Crystal, Symmetry, System, Theory, Remark, Result
cubic AlRu, Pm3̄m, "in uniaxial strain normal to (100), lateral lattice held", r2SCAN meta-GGA, "run without spin, though a magnetic state lies lower at the highest stress; past the first instability in r2SCAN", "lowest phonon frequency (over a small supercell's wavevectors without the translations, negative if imaginary, at 18% tensile strain) -1.08 THz; lowest phonon frequency (over a small supercell's wavevectors without the translations, negative if imaginary, at 21% tensile strain) -1.48 THz"
Cu, Fm-3m, "in tension along [111], other stresses relaxed", r2SCAN meta-GGA, -, "lowest phonon frequency (over a small supercell's wavevectors without the translations, negative if imaginary, at 10% tensile strain) 2.08 THz"
cubic Rh, Fm3̄m, "in biaxial tension in (111), equal strains in the plane, free along its normal", r2SCAN meta-GGA, "run without spin, though a magnetic state lies lower at the highest stress; past the first instability in r2SCAN", "lowest phonon frequency (over a small supercell's wavevectors without the translations, negative if imaginary, at 10% biaxial strain) -2.48 THz; lowest phonon frequency (over a small supercell's wavevectors without the translations, negative if imaginary, at 12% biaxial strain) -3.60 THz"
cubic C, Fd3̄m, "in shear on (001) along [100], other stresses relaxed", r2SCAN meta-GGA, past the first instability in r2SCAN, "lowest phonon frequency (over a small supercell's wavevectors without the translations, negative if imaginary, at 31.5% shear strain) 10.12 THz"
cubic GaAs, F4̄3m, "in uniaxial strain normal to (100), lateral lattice held", r2SCAN meta-GGA, -, "lowest phonon frequency (over a small supercell's wavevectors without the translations, negative if imaginary, at 27% tensile strain) 1.85 THz"
hexagonal GaN, P6₃mc, "wurtzite structure, in shear on (10-10) along [0001], other stresses relaxed", r2SCAN meta-GGA, past the first instability in r2SCAN, "lowest phonon frequency (over a small supercell's wavevectors without the translations, negative if imaginary, at 35% shear strain) -0.72 THz"
hexagonal Ru, P6₃/mmc, "under a constant hydrostatic pressure of 8 GPa, in tension along [0001], other stresses relaxed, stress and strain counted from the hydrostatic state", r2SCAN meta-GGA, -, "lowest phonon frequency (over a small supercell's wavevectors without the translations, negative if imaginary, at 5% tensile strain) 3.27 THz; lowest phonon frequency (over a small supercell's wavevectors without the translations, negative if imaginary, at 7.5% tensile strain) 1.25 THz"
cubic AlNi, Pm3̄m, "in tension along [100], other stresses relaxed", r2SCAN meta-GGA, -, "lowest phonon frequency (over a small supercell's wavevectors without the translations, negative if imaginary, at 35% tensile strain) 2.14 THz; lowest phonon frequency (over a small supercell's wavevectors without the translations, negative if imaginary, at 37.5% tensile strain) 1.38 THz"
cubic InP, F4̄3m, "under a constant hydrostatic tension of 2 GPa, in tension along [100], other stresses relaxed, stress and strain counted from the hydrostatic state", r2SCAN meta-GGA, -, "lowest phonon frequency (over a small supercell's wavevectors without the translations, negative if imaginary, at 30% tensile strain) 1.53 THz"
cubic Ir, Fm3̄m, "in biaxial tension in (100), equal strains in the plane, free along its normal", r2SCAN meta-GGA, past the first instability in r2SCAN, "lowest phonon frequency (over a small supercell's wavevectors without the translations, negative if imaginary, at 8% biaxial strain) -2.21 THz; lowest phonon frequency (over a small supercell's wavevectors without the translations, negative if imaginary, at 10% biaxial strain) -3.09 THz"
MoSi2, I4/mmm, "C11b structure, under a constant hydrostatic pressure of 8 GPa, in shear on (110) along [1-11], other stresses relaxed, stress and strain counted from the hydrostatic state", r2SCAN meta-GGA, -, "lowest phonon frequency (over a small supercell's wavevectors without the translations, negative if imaginary, at 21% shear strain) 1.85 THz"
Al, Fm-3m, "in compression along [110], other stresses relaxed", r2SCAN meta-GGA, -, "lowest phonon frequency (over a small supercell's wavevectors without the translations, negative if imaginary, at 10% compressive strain) 2.92 THz; lowest phonon frequency (over a small supercell's wavevectors without the translations, negative if imaginary, at 12% compressive strain) 1.65 THz"